DFT results

According to r2SCAN+rVV10, Mg₃WP₄ (space group P1̄) has a crystal density of 3.95 g/cm3, an E_hull (compound itself excluded from the hull) of 119 meV/atom, a cohesion energy of 4.05 eV per atom and a density of states at the Fermi energy of 0.02 per eV per atom.